Simulation summary

amorphous InGaZnO4 of low density (5.53 g/cm³), O atom (bonded to 1 In, 1 Ga and 2 Zn at 1.84 to 2.29 Å), defect-free, quenched sample 6 | DFT-r2SCAN (remark: such values missed their lab check; a learned potential made the glass) | quadrupole coupling C_Q of ¹⁷O -3.06 MHz | field-gradient asymmetry η 0.11